Computed values

According to DFT-r2SCAN, Ge3NaP3 (No. 26) has a largest Pockels coefficient of 1.98 pm/V, a largest n3r of 49.3 pm/V and a largest n3r over the permittivity along the field of 4.50 pm/V.